DFT results

Q: What does r2SCAN+rVV10 with HSE06 band edges give for the CdZnTe2(100) [zincblende (110)]/ZnSnSb2(110) interface (remark: not checked against measurements)?
A: The valence band offset (film relative to the substrate) is -0.75 eV and the conduction band offset (film relative to the substrate) is 0.42 eV.